| formula | space group | theory | result |
|---|---|---|---|
| Hf2CoNi6 | C2/m | DFT-r2SCAN | μ_0M_s 0.24 T; spin polarisation P(E_F) -28 % |
| Y5PdTe4 | I4/m | r2SCAN+rVV10 | μ_0M_s 0.024 T; spin polarisation P(E_F) -40 % |
| BaRhPtSn2 | P4/nmm | DFT-r2SCAN | μ_0M_s 0.011 T; spin polarisation P(E_F) 15 % |
| Gd3Y13O24 | C2 | DFT-r2SCAN | μ_0M_s 0.14 T |